First-principles data

Ru2Al3 in No. 139, phosphorus diffusing interstitially, direction of maximum diffusivity, which lies in the (001) plane by RPBE + harmonic transition-state theory on rescaled r²SCAN geometries and vibrations (remark: not checked against measurements; most of the impurity would be trapped at vacancies, so a measured diffusivity would be lower) => common logarithm of the diffusion constant in m² s⁻¹ at 100 °C -23.3, common logarithm of the diffusion constant in m² s⁻¹ at 400 °C -15.7, common logarithm of the diffusion constant in m² s⁻¹ at 800 °C -12.2, effective activation energy of diffusivity, −k_B d(ln D)/d(1/T), at 400 °C 1.26 eV, log10 of the diffusion pre-exponential factor D_0 (m²/s) at 400 °C -6.3
GaEt3 adsorbed on bare GaAs(110), coverage 0.74 per nm², reacted: split into GaC4H10 (on As) and C2H5 (on Ga), 1 Ga-C bond opened by RPBE-D3//r²SCAN+rVV10 (remark: the same calculation in r2SCAN+rVV10 missed its lab check; other products may be lower) => adsorption energy with surface reaction, referenced to the gas-phase molecule (exothermic negative) -1.42 eV
TaC in Fm-3m, free-standing 1.16 nm thick (111) film, 9 atomic layers, both faces Ta-terminated by DFT-r2SCAN => density of states at the Fermi level 0.355 states/(eV atom)
quartz-type germanium oxide, complex of a germanium-site vacancy and substitutional phosphorus on the germanium site, charge -3, atom: Ge with 5 O at 1.80 to 1.90 Å and 1 Ge at 2.68 Å, 1.9 Å from the defect by HSE06 ΔSCF on r²SCAN geometries (remark: such values missed their lab check) => binding-energy shift of the Ge 2p photoemission peak from its position in the defect-free material -2.09 eV
β-Si3N4(0001) surface terminated with 6.0 NH2 and 6.0 NH per nm², band of the symmetric N-H stretch of weakly hydrogen-bonded NH2 bonded to Si (one mode per cell) at the reacting site after the step N-HfCl3* + N2H4 → N-HfCl2(NHNH2)* + HCl (earlier: HfCl4 binds at N-H and loses Cl as HCl), lateral cell size 1.5 nm² by r²SCAN+rVV10 (remark: such values missed their lab check in r2SCAN+rVV10; the product may have lower forms) => harmonic vibrational frequency 3524 1/cm, harmonic vibrational frequency upon H-to-D isotopic substitution 2550 1/cm
SiCl4 at Si-terminated WSi2(112) (tetragonal polymorph) precovered by 4.8 CH3 per nm², simulation cell of 1.24 nm² in the surface plane by rev-vdW-DF2 => chlorine–silicon bond length in the adsorbate 2.04 Å
surface reaction Ru(CO)5(a) → Ru(CO)4(a) + CO(a) on Al-terminated RuAl(100) with H preadsorbed at 16.1 atoms nm⁻², simulation cell of 1.61 nm² in the surface plane by rev-vdW-DF2 (remark: this method missed its lab check on clean surfaces' barriers; any barrier to entering the layer is left out) => saddle-point energy with respect to the gaseous reactant -1.98 eV
gas-phase ligand exchange In(CH3)3 + Si(CH3)3(N(CH3)2) → In(N(CH3)2)(CH3)2 + Si(CH3)4 by ωB97M-V//ωB97X-D3(BJ) => Eckart transmission coefficient for the highest-energy transition state at 100 °C 1, Eckart transmission coefficient for the highest-energy transition state at 200 °C 1, Eckart transmission coefficient for the highest-energy transition state at 300 °C 1, Eckart transmission coefficient for the highest-energy transition state at 400 °C 1
bixbyite indium sesquioxide in No. 206, substitutional zinc on the indium site, 6-fold O-coordinated In site, mean distance 2.19 Å, total magnetic moment 1 μB for q = 0 and 0 μB for q = -1, metastable configuration for q = 0 by DFT-HSE06 (remark: the same atoms are lower as another defect; such values missed their lab check) => E(q = 0, R_eq of q = -1) − E(q = 0, R_eq of q = 0) 0.58 eV, electron–phonon coupling strength (Huang–Rhys factor) in charge state 0, from the geometry of charge state -1 17, ħΩ (charge 0, 0/-1 configuration coordinate) 25 meV, E(q = -1, R_eq of q = 0) − E(q = -1, R_eq of q = -1) 1.10 eV, electron–phonon coupling strength (Huang–Rhys factor) in charge state -1, from the geometry of charge state 0 28, ħΩ (charge -1, 0/-1 configuration coordinate) 36 meV
tantalum diboride (TaB2) in No. 191, vacancy-mediated niobium diffusion, on the Ta sublattice, in a pair with one Ta vacancy by DFT-r2SCAN => Bader charge on Nb in the most stable configuration 1.39 e, magnetic moment of the niobium atom in the minimum-energy configuration 0 Bohr magnetons, defect relaxation volume in the ground state -4.0 Å³, closest Nb-B contact in the lowest-energy structure 2.44 Å, closest Nb-Ta contact in the lowest-energy structure 3.09 Å
Al(CH3)3* → Al(CH3)2* + CH3* on Al/Rh-terminated RhAl(110) with 15.8 Rh/nm² preadsorbed, simulation cell of 1.01 nm² in the surface plane by harmonic transition-state theory on RPBE//rev-vdW-DF2 (remark: an adsorbed state may be short-lived; only an estimate, as no saddle converged; further bonds break past the saddle) => log₁₀(k_−1/s⁻¹), reverse step, per site with θ = 1 for each reacting adsorbate, T = 300 °C 12.4
hexagonal gallium mononitride, substitutional palladium on the gallium site, charge 0, spin 3/2, about C3v symmetry, nucleus: Ga with 4 N at 1.93 to 1.95 Å, 3.2 Å from the atom with the most spin, mean of 3 alike by DD-PBE0 on HSE06 geometries (remark: the isotropic part lacks core polarization) => ⁶⁹Ga isotropic hyperfine coupling -6.81 MHz, axial hyperfine coupling constant b of ⁶⁹Ga (with A∥ = a + 2b) 0.85 MHz
H-passivated Ge(111), one H per top Ge, with 14.4 nm⁻² O added by adsorption, removal of one surface atom as GeH(g), lateral cell area of 1.25 nm² by RPBE//r²SCAN+rVV10 (remark: not checked against measurements; a rebuilt layer, which a real surface needn't reach; an upper bound) => E_removal (easiest site found, any ligands from the surface) 3.60 eV
C in Fd-3m, Ir on C's site, charge 0, spin 1/2, about C3v symmetry, nucleus: C with 3 C at 1.49 to 1.52 Å and 1 Ir at 1.84 Å, 1.84 Å from the atom with the most spin, mean of 3 alike by r²SCAN on HSE06 geometries => net spin within the atom's Voronoi cell 0.036 electrons
surface step chd* → cyclo[CH2CHCHCHCHCH]* + H* on the Rh(111) surface carrying 3.0 preadsorbed PF3 per nm², 1.01 nm² cell, chd: 1,3-cyclohexadiene by optB88-vdW//rev-vdW-DF2 (remark: the same calculation in rev-vdW-DF2 missed its lab check on clean surfaces' barriers; any barrier to entering the layer is left out; the saddle is mainly another motion than the bond's breaking) => saddle-point energy with respect to the gaseous reactant -1.87 eV
perovskite BaTiO3 with 4 K for Ba and 4 Ta for Ti in 8 formula units, one quasi-random cell, stress-free, space group Cc, pseudocubic axes a ≤ b ≤ c by r²SCAN+rVV10 (remark: not checked against measurements) => lattice constant a 3.988 Å, b 4.011 Å, lattice parameter c 4.011 Å, volume per formula unit 64.16 Å³, mean bridging-anion bond angle between neighbouring octahedra 175.5 °, largest cell-angle deviation Δθ_max from 90° 0.1 °
antimonselite (antimony(III) selenide), substitutional silicon on the selenium site, 4c Wyckoff site, 3 Sb neighbors, mean distance 2.87 Å by DD-RSH-CAM => shortest Si–Sb separation, defect charge -2 2.66 Å, Si displacement from the ideal lattice site, charge state -2 0.22 Å
reaction Pt(PF3)* → Pt* + PF3* on Si-terminated PtSi(011) (axes b < a < c) precovered with 12.7 Pt per nm², simulation cell of 1.58 nm² in the surface plane by harmonic transition-state theory on r²SCAN+rVV10//rev-vdW-DF2 (remark: the same calculation in rev-vdW-DF2 missed its lab check on clean surfaces' barriers; the surface itself rearranges; the layer rearranges into a lower form than its reference; an adsorbed state may be short-lived; the layer has a lower arrangement that the search missed; the barrier may be far too high, as the path may not begin at the reactant's lowest pose; counts from the reactant's rearranged layer; the top may be too high, as its layer is in a higher form than the reactant's; the layer is metastable; only an estimate, as no saddle converged) => log10 k_fwd (s⁻¹) at 200 °C 7.6, log10 k_fwd (s⁻¹) at 300 °C 8.3, log10 k_fwd (s⁻¹) at 400 °C 8.9
clean AlN(10-10), ordered monolayer of the amine C12H27N (R-NH2 → RNH2*, R = dodecyl), coverage 3.24 molecules nm⁻², 1 per surface cell by optB88-vdW on rev-vdW-DF2 geometries (remark: not checked against measurements; protons moved, so the layer isn't quite the equation's product) => grafting energy per molecule from the vapour onto the ungrafted surface (favourable when negative) -3.85 eV
a 2-atom Nb cluster on bare RuO2(110), lowest form found, including any reaction with the surface by r²SCAN+rVV10 (remark: this method missed its lab check; it reacts with the surface, and a lower structure may well be missing; the slab's magnetism may be an artefact) => −E_form per atom of the adsorbed cluster, relative to isolated adatoms (positive = stable) -0.27 eV, E_f/atom, referenced to the bulk metal -3.05 eV, average energy per atom needed to remove all atoms of the cluster from the surface to vacuum as free atoms 9.81 eV
gas-phase formation of SiHI2SCH3 and H2 from SiH2I2 and CH3SH by protonolysis by transition-state theory with Eckart tunneling on ωB97M-V//ωB97X-D3(BJ) (remark: this method missed its lab check on rates) => log10 of the fraction of collisions leading to reaction at 100 °C (high-pressure limit) -28.7, log10 of the fraction of collisions leading to reaction at 200 °C (high-pressure limit) -23.9, log10 of the fraction of collisions leading to reaction at 300 °C (high-pressure limit) -20.7, log10 of the fraction of collisions leading to reaction at 400 °C (high-pressure limit) -18.4
magnesium monoxide (MgO) in No. 225, substitutional niobium on the magnesium site, charge state +3 by DFT-r2SCAN (remark: such values missed their lab check, which had only other elements; the frozen core may make Mg's shifts 10 to 20% too large) => initial-state Mg 2p core-level binding-energy shift relative to the perfect crystal, averaged over 9 atoms 3.1 Å from the defect center 1.32 eV
orthorhombic tritantalum pentanitride, substitutional scandium on the tantalum site, 4c Wyckoff site, 6 N neighbors, mean distance 2.08 Å by DD-RSH-CAM (remark: less sure for a partly filled d or f shell) => (+3/+2) defect level above the top of the valence band 0.90 eV, (+3/+2) defect level below the bottom of the conduction band 1.41 eV, (+2/-2) defect level above the top of the valence band 1.03 eV, (+2/-2) defect level below the bottom of the conduction band 1.28 eV
a-InGaZnO4, initially bare, with O swapped for 2 F at 0.9 nm⁻², recoil ejection of GaF from the surface, kick along the outward normal to the group GaF as a whole with ligands that it shared with its neighbours, which has 3 Ga-O, 1 Ga-F and 1 F-In bonds to the surface and whose Ga lies 1.48 Å below the highest atom, 1.16 nm² cell at 0 K, one trajectory after a recoil of 17.18 eV, the departing fragment being the kicked atoms with any ligands that hung on them, less any that have broken away by r²SCAN molecular dynamics (remark: a learned potential made the glass) => normal-component kinetic energy of the leaving fragment at 82.48 fs 3.41 eV, normal-component kinetic energy of the leaving fragment at 103.62 fs 2.32 eV, normal-component kinetic energy of the leaving fragment at 126.56 fs 1.47 eV, normal-component kinetic energy of the leaving fragment at 158.11 fs 1.41 eV, normal-component kinetic energy of the leaving fragment at 191.11 fs 1.26 eV, normal-component kinetic energy of the leaving fragment at 224.11 fs 0.76 eV
baddeleyite (zirconium oxide), complex of substitutional yttrium on the zirconium site and substitutional magnesium on the zirconium site, charge -1, atom: Mg with 7 O at 2.04 to 2.30 Å, part of the defect by r²SCAN ΔSCF (remark: such values missed their lab check, which had only other elements; the frozen core may make Mg's shifts 10 to 20% too large) => Mg 2p binding energy minus that of magnesium substituting for zirconium in charge state -2 0.37 eV, initial-state term of ΔE_B(Mg 2p) (reference: Mg on the Zr site, defect charge -2) 0.37 eV, core-hole screening contribution to the Mg 2p binding-energy shift with respect to substitutional Mg_Zr with charge -2 0.00 eV
Hf2Si2O5N2 glass, reaction Hf-N + HCl → Hf-Cl + H-N of one molecule with one Hf-N bond, at one 2.06 Å bond picked for a low product, with the attacked Hf bonded to 5 O and 1 N, and the leaving N to 1 Si and 2 Hf at angles of 100° and 120° to the bond by r²SCAN on r²SCAN+rVV10 geometries (remark: the same calculation in r2SCAN+rVV10 missed its lab check on reaction energies; a learned potential made the glass; other bonds change too; the search is unsure in glasses with a metal; the molecule falls apart with no barrier; the attacked bond doesn't fully break; counted from a lower form of the glass) => ΔE_rxn (vs. free molecule + empty glass, negative = favourable) -1.10 eV
the aqueous reaction CH3COOH + Si(OH)3(OSiF3) → SiF3(OC(O)(CH3)) + Si(OH)4, undissociated molecules at 1 mol/L in pure water, no explicit solvent by ωB97M-V/SMD//B3LYP-D4 (remark: checked against only a few measurements) => Gibbs free energy change for the reaction at 25 °C 39.1 kJ mol⁻¹, ΔE_rxn (electronic) 41.7 kJ mol⁻¹
the reaction CH2CHCH* → CHCHCH* + H* on Al/Cu-terminated θ-CuAl2(101) by rev-vdW-DF2 (remark: not checked against measurements; the surface itself rearranges) => surface reaction energy ΔE, each adsorbate in its own cell 0.28 eV
layered hexagonal (held flat) Al0.75Sc0.25N with O on 6.25% of the anion sites and compensating vacancies on 2.08% of the cation sites, clamped to the wurtzite phase's (0001) plane at +2% biaxial strain, one quasi-random Al35Sc12N45O3 cell by DFT (LDA) (remark: not checked against measurements) => ΔE relative to the wurtzite film 118.9 meV per formula unit
aluminium antimonide (AlSb) in No. 216, germanium on the aluminum sublattice at the Al-core 90° Shockley partial dislocation, Burgers vector 1/6⟨112⟩, line along ⟨110⟩, glide plane (111), core structure: glide set, with the double-period reconstruction, one defect per 17.5 Å of line by HSE06 on r²SCAN geometries (remark: the same calculation in r2SCAN missed its lab check in Si; includes the potential of a charged line, which depends on the cell) => defect–dislocation binding energy at E_F = E_V + 0.37 eV, positive for attraction 0.99 eV, defect–dislocation binding energy at E_F = E_V + 1.15 eV, positive for attraction 0.99 eV
reaction Ni(CH2CHCH2)2* → Ni(CH2CHCH2)(CH2CCH2)* + H* on Ni-terminated δ-Ni2Si(100) (axes b < a < c) precovered with 13.4 Si per nm², simulation cell of 1.05 nm² in the surface plane by optB88-vdW//rev-vdW-DF2 (remark: the same calculation in rev-vdW-DF2 missed its lab check on clean surfaces' barriers; the surface itself rearranges; the barrier may be far too high, as the path may not begin at the reactant's lowest pose; DFT didn't follow the whole path) => intrinsic activation energy of the surface step, from the adsorbed reactant 1.49 eV
splitting of surface-bound Mo(NH3)I2 into surface-bound Mo(NH3)I and one iodine adatom on the (001) face of beta-Mo2N terminated by molybdenum and nitrogen by RPBE//rev-vdW-DF2 (remark: the saddle has no imaginary mode on a rigid slab; the saddle is mainly another motion than the bond's breaking) => intrinsic activation energy of the surface step, from the adsorbed reactant 0.03 eV